{"compound": "wattersite (CrHg5O6)", "method": "r²SCAN+U", "density of states effective mass for electrons [mₑ]": 0.57, "conduction-band effective DOS at 300 K [per cm³]": 1.1e+19, "energy offset of the second conduction band from the first [eV]": 0.60, "mh [mₑ]": 1.7, "mdh* [mₑ]": 2.2, "effective density of states in the valence band at 300 K [per cm³]": 8.2e+19}
{"compound": "BaV2O2F8", "space_group": "P-1", "method": "r²SCAN+rVV10", "density of states effective mass for electrons [mₑ]": 11, "conduction-band effective DOS at 300 K [per cm³]": 9e+20, "energy offset of the second conduction band from the first [eV]": 0.00, "mh [mₑ]": 8.9, "mdh* [mₑ]": 13, "effective density of states in the valence band at 300 K [per cm³]": 1.2e+21}